Computed values

1. RhCo₂ (100) in #129, slab thickness = 10.3 Å: LDA work function 4.55 eV
2. IrSn₄, (100) surface slab, thickness ≈ 13 Å, Pb substituted for the outermost Sn: optB86b-vdW work function 4.01 eV
3. WMo₂ReSe₈ in #6, ultrathin sheet, 1-layer slab: rVV10 work function 3.97 eV
4. CoPt₂Ge₄ (110) in #12, slab thickness = 9.5 Å: vdW-DF3-opt2 work function 4.85 eV
5. Y₂ZnAl (110) in #225, slab thickness = 7.5 Å: PBEsol work function 3.73 eV
6. MnPt₆Zn₅ (010) in #65, slab thickness = 18.1 Å: PBEsol (remark: not the ground state) work function 4.81 eV
7. CoCuInBi in Pmc21, (010) surface, 11.0 Å film: HISS work function 4.46 eV
8. Ta₆Nb₅ (100) in #12, slab thickness = 17.6 Å: HISS work function 3.45 eV
9. YZrCu₂Ga₂ (11-20) in #187, slab thickness = 4.2 Å: r²SCAN work function 4.03 eV
10. ordered Ta₁.₅Nb₀.₅Mo (110) in #123, slab thickness = 4.5 Å: r2SCAN+SOC work function 4.54 eV
11. V₃Mo₂Rh (101) in #123, slab thickness = 8.6 Å: HISS work function 3.59 eV
12. TlCuF₃ (100) in #140, slab thickness = 8.9 Å: HSE12s work function 6.42 eV